Calculated properties

formula & system & method & remark & result \\
\hline
hydroxylated hexagonal La2O3(0001), with 10.0 OH per nm² & band of the O-H stretch of OH bonded to two La (mixed with the O-H stretch of OH bonded to three La; one mode per cell), 1.2 nm² cell & PBEsol & not checked against measurements; one of several forms of this termination; rough, from few k-points & in-plane IR intensity per cell (x + y) 8.2 km/mol \\
SiH$_2$Cl* → SiH$_2$* + Cl* on the Si-terminated C54-TiSi$_2$(111) surface & - & RPBE//rev-vdW-DF2 & not checked against measurements & ΔE$_{rxn}$ (species adsorbed separately) 0.04 eV \\
C at the coincidence interface of Ru(0001) with TiN(001) & one solute atom per 1.01 nm², matched at 16:11 surface cells, rotated by 4.3°, TiN strained by 3.1% and -0.2% & PBEsol & the same calculation in r2SCAN missed its lab check; an idealized interface, with no sites tried inside the TiN & Rice-Wang embrittlement energy per solute atom, signed negative for embrittlers and positive for cohesion enhancers, solute ending up on the TiN fracture surface 1.66 eV \\
bare TiN(100) & reaction [C6H6N]* + Mo(C6H6)2 → [C6H6N]Mo(C6H6)* + C6H6 at a full inhibitor layer of aniline (bound by aniline → C6H6N* + ½ H2; 4.5 per nm²), 1.78 nm² cell, gas at 10 Pa & transition-state theory on r2SCAN+rVV10 & not checked against measurements; a structure isn't fully relaxed; from a constrained structure, not a true saddle; the final products' energy is unknown; with estimated vibrations & log10 of the net turnover frequency in s⁻¹ at 150 °C, neglecting competing reactions -61.3; log10 of the net turnover frequency in s⁻¹ at 250 °C, neglecting competing reactions -49.6; log10 of the net turnover frequency in s⁻¹ at 350 °C, neglecting competing reactions -41.5 \\
LaF3(0001) & reaction La(acnac)* + 2 F* → La vacancy + LaF2(acnac)(g) (acnac = 4-iminopent-2-en-2-olate) at a top La atom (originally bonded to 9 F), 1.33 nm² cell & r2SCAN+rVV10 & not checked against measurements & energy cost of releasing the etch product from the surface into the gas phase 6.07 eV \\
clean α-Al$_2$O$_3$(0001) surface & etch step (*Br)2(*O)3AlBr → the surface without it + AlBr3(g) (AlBr3 leaving; once the site has reacted with 3 HBr), 1.37 nm² surface cell & HSE06-D3(BJ)//r2SCAN+rVV10 & the saddle covers only part of the step & calculated thin-slab bandgap (transition state, surface states included) 5.09 eV \\
F-terminated amorphous SiO$_2$ (4.1 F nm⁻²) & inhibitor layer of aniline (bound by aniline + F* → C6H6N* + HF), 1.45 nm² supercell & rev-vdW-DF2//r2SCAN+rVV10 & r2SCAN+rVV10 missed its lab check on layers' densities and losses; one patch of a glass that a learned potential made; the full layer is unfavourable at 200 °C and 100 Pa; the slab has a lower form; this layer may not form & saturation coverage θ$_{sat}$ (filled until no sites remain or further molecules gain over 0.5 eV less than the first) 3.4 molecules per nm² \\
4H-SiC & interstitial Ta atom (Ta$_\text{i}$), energetically preferred configuration in each charge state & DD-r2SCAN & not checked against measurements & relaxation volume ΔV$_{rel}$ of the +3 charge state, Fermi energy at the valence band edge 18.2 Å3; relaxation volume of the defect with charge +3, electron chemical potential at the CBM 19.6 Å3; linear strain dependence of the formation energy under in-plane biaxial tension on (001), defect charge +3, Fermi level pinned at the valence band edge -494 meV/%; rate of change of the formation energy with uniaxial-stress tensile strain along [100], q = +3, Fermi energy at the valence band edge, lowest value over orientations -213 meV/%; max. dE_f/dε over orientations (uniaxial stress ∥ [100], tensile ε > 0, q = +3, E$_F$ = E$_{VBM}$) -189 meV/% \\